Computed values

Within r2SCAN meta-GGA, BaRhIrSi2 in I-4m2 is found to have a density of states within about 0.2 eV of the Fermi energy of 0.224 states/eV per atom, a directionally averaged bare plasma frequency of 3.247 eV, a Drude ħω_p (ab-plane component) of 2.796 eV, a ρ0λ averaged over transport directions of 30.51 10⁻¹⁶ Ω m² and a (ρλ)_ab of 36.26 10⁻¹⁶ Ω m².

Within r2SCAN meta-GGA, CaInAlGe₂ in P3m1, #156 (same cell size and shape as SrInAlGe₂) is found to have a density of states within about 0.2 eV of the Fermi energy of 0.069 states/eV per atom.

ScZr₂N₃ in Immm, #71 was studied in DFT-LDA, where its density of states within about 0.2 eV of the Fermi energy equals 0.267 states/eV per atom.

IrRu in Pm3̄m, #221 was studied in vdW-DF2, where its density of states within about 0.2 eV of the Fermi energy equals 1.751 states/eV per atom, its average Fermi velocity equals 3.804 10⁵ m/s, its spin polarisation of the electronic states near the Fermi level equals -11.66 % and its largest single-site spin moment (m_max) equals 0.938 μ_B.